DFT results

According to rev-vdW-DF2 on r2SCAN+rVV10 geometries, the reaction Si-O + H2O → Si-OH + H-O of one molecule with one Si-O bond in amorphous Y2Si2O7 (at one 1.7 Å bond picked for a low product, with the attacked Si bonded to 4 O, and the leaving O to 2 Si and 1 Y at angles of 128° and 139° to the bond) (remark: barely checked against measurements; a learned potential made the glass; other bonds change too; probably about 0.2 eV too low, to judge by coupled cluster on molecules; the search is unsure in glasses with a metal; the highest of 3 saddles; the H passes by way of another atom) has a saddle-point energy (isolated molecule + pristine glass taken as zero) of 1.24 eV.
At the r2SCAN with HSE06 band edges level, interstitial Mg in Si2ON2 (Cmc21) (remark: a lower state may be missing; the carriers may be the host's own; an unsure finite-size correction; the host's gap may be too narrow; the carriers probably lie mostly on the host's atoms) shows a (2+/0) level relative to the valence band maximum of 4.32 eV and a (2+/0) level's depth below the conduction band minimum of 2.30 eV.
According to ωB97M-V//PBE0-D3(BJ), the gas-phase reaction AlCl3(NHMe2) → AlCl3 + HNMe2 (remark: this method missed its lab check) has a BDE at 298 K of 181.5 kJ/mol, a Gibbs energy change on reaction at 298 K and 1 bar of 132 kJ/mol, a Gibbs energy change on reaction at 500 K and 1 bar of 98 kJ/mol and a Gibbs energy change on reaction at 700 K and 1 bar of 64 kJ/mol.
At the ωB97M-V//PBE0-D3(BJ) level, the gas-phase reaction Si(SiCl3)(NMe2)3 → Si(NMe2)3 + SiCl3 shows a BDE at 298 K of 360.5 kJ/mol, a Gibbs energy change on reaction at 298 K and 1 bar of 302 kJ/mol, a Gibbs energy change on reaction at 500 K and 1 bar of 259 kJ/mol and a Gibbs energy change on reaction at 700 K and 1 bar of 218 kJ/mol.